According to PET-OMAD-S (machine-learned potential), monoclinic GaKSe₂ [No. 15] (+2.4% (001) biaxial strain, out-of-plane dimension fixed) has an E_strain of 2.845 meV per atom and an average in-plane stress (σxx + σyy)/2 (tensile > 0) of 0.601 GPa.
According to DFT-LDA, monoclinic Ge₂STe [No. 8] (+0.5% (100) biaxial strain) has an E_strain of 0.380 meV per atom and an average in-plane stress (σxx + σyy)/2 (tensile > 0) of 0.551 GPa.
At the GGA-PBEsol level, rhombohedral GaInN₂ [No. 166] (+1.6% (10-10) biaxial strain) shows an E_strain of 5.189 meV per atom and an average in-plane stress (σxx + σyy)/2 (tensile > 0) of 5.120 GPa.
At the r²SCAN level, rutile tin dioxide (-0.8% [110] uniaxial strain) shows an E_strain of 0.882 meV per atom and a longitudinal stress in uniaxial tension (+) or compression (−) of -2.950 GPa.
According to GFN1-xTB (tight binding), rhombohedral Al₅P₃As₂ [No. 160] (+2.4% (0001) biaxial strain, out-of-plane dimension fixed) has an E_strain of 12.05 meV per atom and an average in-plane stress (σxx + σyy)/2 (tensile > 0) of 3.514 GPa.
According to SevenNet-l3i5 (machine-learned potential), tetragonal AlMn₂Ge [No. 107] (+1% [110] uniaxial strain) has an E_strain of 0.708 meV per atom and a longitudinal stress in uniaxial tension (+) or compression (−) of 1.603 GPa.
According to r²SCAN, Si5C3 [I-42m] (+3% uniaxial strain along [001]) has an E_strain of 8.773 meV per atom and a longitudinal stress in uniaxial tension (+) or compression (−) of 7.721 GPa.
At the r²SCAN+SOC level, wurtzite-derived MoZn₃N₄ (-2% (001) biaxial strain) shows an E_strain of 9.059 meV per atom and an average in-plane stress (σxx + σyy)/2 (tensile > 0) of -6.108 GPa.
According to r²SCAN, cubic indium nitride (+2.4% (001) biaxial strain) has an E_strain of 6.893 meV per atom and an average in-plane stress (σxx + σyy)/2 (tensile > 0) of 2.955 GPa.
At the r²SCAN+rVV10 level, scheelite scandium vanadate (+0.75% (001) biaxial strain) shows an E_strain of 1.280 meV per atom and an average in-plane stress (σxx + σyy)/2 (tensile > 0) of 2.631 GPa.
At the DFT-LDA level, Hf2GeN4 [I-42d] (-1.2% uniaxial strain along [001]) shows an E_strain of 1.573 meV per atom and a longitudinal stress in uniaxial tension (+) or compression (−) of -3.314 GPa.
At the PET-OMat-S (machine-learned potential) level, trigonal Zn₂CaP₂ [No. 164] (+1.5% (0001) biaxial strain) shows an E_strain of 4.060 meV per atom and an average in-plane stress (σxx + σyy)/2 (tensile > 0) of 2.169 GPa.
According to HSE, rhombohedral ZnHg₃Se₄ [No. 160] (+2% (11-20) biaxial strain) has an E_strain of 6.117 meV per atom and an average in-plane stress (σxx + σyy)/2 (tensile > 0) of 1.718 GPa.
At the PET-OMat-S (machine-learned potential) level, tetragonal zinc titanium nitride (ZnTiN₂) [No. 122] (+4.5% (001) biaxial strain) shows an E_strain of 22.40 meV per atom and an average in-plane stress (σxx + σyy)/2 (tensile > 0) of 6.232 GPa.
At the r²SCAN level, Ba2InO3F [P4/nmm] (-2% biaxial strain in the (001) plane) shows an E_strain of 7.545 meV per atom and an average in-plane stress (σxx + σyy)/2 (tensile > 0) of -3.597 GPa.
According to r²SCAN, trigonal IrLiTe₂ [No. 164] (+4.5% [11-20]/[1-100] shear strain) has an E_strain of 7.444 meV per atom and a shear component of the stress tensor of 2.402 GPa.